Calculated properties

1. reaction Hf(MeCp)(NH3)* → Hf(NH3)* + (MeCp)* on Hf/N-terminated HfN(100): rev-vdW-DF2 (remark: the saddle has no imaginary mode on a rigid slab; DFT didn't follow the whole path) breaking Hf-C bond distance at the TS 3.62 Å, net Bader charge of the adsorbate at the transition state -0.37 e, E_ZPE(TS) − E_ZPE(IS) -0.03 eV